Simulation summary

CuAu-I ordered InGaAs2 in P-4m2 / PBEsol / lowest optical phonon at the zone centre (negative if imaginary) 57.84 cm⁻¹ / mean lattice thermal conductivity at 300 K 18.09 W/(m K) / lattice thermal conductivity across the c axis at 300 K 18.44 W/(m K) / lattice thermal conductivity along the c axis at 300 K 17.38 W/(m K) / mean lattice thermal conductivity at 300 K with a single isotope of each element 18.17 W/(m K) [measured: In0.5Ga0.5As (alloy, F-43m): thermal conductivity = 0.05 W/(cm K) (polycrystal, lattice part, minimum of the alloy series)]
RbAuSe in Cmcm / LAK / formation energy -1.0 eV/atom
HfAuIn in P4/nmm, tetragonal / PBEsol / formation energy -0.3 eV/atom
CdSnPAs in I212121 / B3PW91 / calculated smallest direct gap 0.952 eV
Ag₂HgSnS₃Se in Cm, monoclinic / PET-MAD-S 1.6 (machine-learned potential) (remark: without LO-TO splitting) / highest zone-center phonon 321 cm-1
Ba₄PI₄Br in C2/m, monoclinic, (100) plane strained biaxially by +1.6%, remaining dimensions unchanged / PBEsol / energy relative to the unstrained cell 2.826 meV/atom / mean in-plane stress, positive in tension 0.602 GPa
Sc₂AsN in P4/mmm, tetragonal / PBEsol / volume 16 Å³/atom
CoS in F-43m / LDA / density of states within about 0.4 eV of the Fermi level 0.991 states/eV per atom / highest zone-centre vibration of the computed cell 432.3 cm⁻¹